DFT results

AgCuGaSc (space group F-43m) / PBEsol / highest Gamma-point phonon wavenumber of the calculated cell 237.1 1/cm / Hill-averaged Poisson ratio 0.392
Cu2LaO6Pr (space group R32), 1 + 1 superlattice / SevenNet-l3i5 (machine-learned potential) / highest Gamma-point phonon wavenumber of the calculated cell 512.9 1/cm
AgPO2 (space group Pm) / MACE-MPA-0+D3(BJ) (machine-learned potential) (remark: doubtful: it relaxed to a cell whose proportions differ from the given one's by over 8%) / highest Gamma-point phonon wavenumber of the calculated cell 1003 1/cm
AgInSSe (space group R3m), 1 + 1 superlattice / PBEsol / highest Gamma-point phonon wavenumber of the calculated cell 222.0 1/cm
Mg3Pt (space group Pm-3m) / PBEsol / highest Gamma-point phonon wavenumber of the calculated cell 338.9 1/cm / Hill-averaged Poisson ratio 0.288 / longitudinal sound velocity vl (polycrystalline) 4.559 km/s / transverse sound velocity vt of the polycrystalline aggregate 2.486 km/s / θD from the mean sound velocity 318.0 K
CsNiSe2Tl (space group Imm2) / MACE-MPA-0+D3(BJ) (machine-learned potential) / highest Gamma-point phonon wavenumber of the calculated cell 278.3 1/cm
Co2Pt2SnU (space group Imm2), 1 + 1 superlattice / PET-OMat-S (machine-learned potential) / highest Gamma-point phonon wavenumber of the calculated cell 275.6 1/cm
CsH2RbTe2 (space group Pm), 1 + 1 superlattice / SevenNet-0 (machine-learned potential) / highest Gamma-point phonon wavenumber of the calculated cell 1816 1/cm
Ag2In2La (space group I4/mmm) / PET-OMat-S (machine-learned potential) / highest Gamma-point phonon wavenumber of the calculated cell 171.2 1/cm
PbSnZr6 (space group P-6m2), 1 + 1 superlattice / PET-OMat-S (machine-learned potential) / highest Gamma-point phonon wavenumber of the calculated cell 184.6 1/cm
AsRbZn (space group P6_3/mmc) / LDA / highest Gamma-point phonon wavenumber of the calculated cell 248.1 1/cm